DFT results

monoclinic Ga2CrS4 (space group C2/m)
functional: r²SCAN+rVV10
calculated density: 3.77 g/cm3
E_hull (compound itself excluded from the hull): 61 meV per atom
cohesive energy per atom: 4.00 eV/atom
experimental value: Ga2CrS4 (spinel, Fd-3m): density 4.31 g/cm³ (X-ray density)